First-principles data

- amorphous InGaZnO<sub>4</sub> surface at a coverage of 6.9 OH per nm², surface O atom (bonded to 2 Zn, and to Zr of the adsorbate; accepting an H bond from O; 1.7 Å below the adsorbate-free surface's top heavy atom) beside intact adsorbed ZrCl4, coverage 0.86 × 10¹⁴ cm⁻²: r2SCAN on r2SCAN+rVV10 geometries (remark: one small patch, and a learned potential made the glass; the surface is metastable, as it has a lower form; a bond of the surface opens) Bader charge of O (ground state) -1.26 e, Bader charge of O (with the core hole, counting its charge) -0.79 e
- quartz (SiO<sub>2</sub>) (P3<sub>2</sub>21, no. 154), Cu<sub>i</sub> defect, spin-polarized, total moment 0 μB at charge state +1 and 1 μB at charge state 0: DFT-r2SCAN (remark: one charge is never the lowest (negative U); from an extrapolated curve; such values missed their lab check) relaxation energy (charge 0, from the geometry of charge +1) 1.71 eV